Simulation summary

crystal & case & functional & remark & result \\
\hline
decomposition of SiH$_{3}$Cl* to SiH$_{3}$* + Cl* over Ni/Si-terminated NiSi(111) in the presence of coadsorbed PF$_{3}$ (2.6 nm⁻²) & 1.16 nm² cell & RPBE//rev-vdW-DF2 & - & reverse activation barrier from the separately adsorbed products 2.05 eV \\
amorphous InGaZnO4 (cooled at 3 K/ps) & O atom (bonded to 2 In and 2 Zn at 1.92 to 2.21 Å), defect-free, quenched sample 6 & LAK on r²SCAN geometries & such values missed their lab check; a learned potential made the glass & electric quadrupole coupling constant C_Q of the O-17 nucleus 2.24 MHz \\
GeO$_{2}$ glass & one triplet O2 molecule, at one cell's lowest site, centred 3.15 Å from the nearest atom of the undisturbed glass, closest contact O to O 3.05 Å, at rest & r²SCAN+rVV10 & a learned potential made the glass; the search can miss sites where the gas takes an electron or reacts & largest harmonic wavenumber of the guest species with the host immobilized 1630 cm⁻¹; 2nd highest harmonic eigenfrequency of the guest with the glass immobilised 90 cm⁻¹; 3rd highest harmonic normal-mode frequency of the gas species with the glass network fixed 70 cm⁻¹; 4th highest harmonic vibrational wavenumber of the guest in the rigid glass 60 cm⁻¹; 5th highest harmonic vibrational wavenumber of the guest in the rigid glass 60 cm⁻¹; 6th highest harmonic vibrational wavenumber of the guest in the rigid glass 50 cm⁻¹ \\
slab of Si(110) whose top-layer atoms are each capped with one H & etch step (*Si)(*SiH)SiI2 → the surface without it + SiI2(g) (SiI2 leaving; once the site has reacted with 1 HI), 1.25 nm² cell & rev-vdW-DF2//r²SCAN+rVV10 & not checked against measurements & reaction energy, products adsorbed (before desorption) 0.19 eV \\